DFT results

Y5NiGaPb (space group Fmmm)
functional: r²SCAN
remark: the magnetic order is undecided
net moment: 0.0 μB/atom

Li3NbO4 (space group P-43m)
functional: r²SCAN
net moment: 0.0 μB/atom

ZnSiAs2 (space group Pna21)
functional: r²SCAN
net moment: 0.0 μB/atom

AlGaTe₃ (space group C2/m)
functional: r2SCAN+rVV10
net moment: 0.0 μB/atom

Ag₂SrSiTe₄ (space group I4̄2m)
functional: HSEsol
net moment: 0.0 μB/atom

L12 Pt₃Cr (space group Pm3̄m)
functional: GGA-PBE
net moment: 0.7 μB/atom
experimental value: saturation moment per atom 0.545 μB (Cu3Au type, 0 K, ordered state)

Bi₄MgLa₂ (space group P4̄m2)
functional: r²SCAN
net moment: 0.0 μB/atom

TmBiPo3 (space group R3m)
functional: optB86b-vdW
remark: 4f moments left out
net moment: 0.0 μB/atom

GaZnKAs₂ (space group P3m1)
functional: r²SCAN
net moment: 0.0 μB/atom

SrLiBO₃ (space group C2/m)
functional: HSE
net moment: 0.0 μB/atom

ReNa₂N₃ (space group Cmc2₁)
functional: r²SCAN
net moment: 0.0 μB/atom

Mg₄P₂Te (space group R3m)
functional: HSE
net moment: 0.0 μB/atom

AuCsI₂ (space group I4₁/amd)
functional: r²SCAN
net moment: 0.0 μB/atom

YO₂H (space group Pca2₁)
functional: r2SCAN+rVV10
net moment: 0.0 μB/atom

ScLa₃O₆ (space group R3̄)
functional: HSE
net moment: 0.0 μB/atom

Ti2CN (space group P4/mmm)
functional: r²SCAN
net moment: 0.0 μB/atom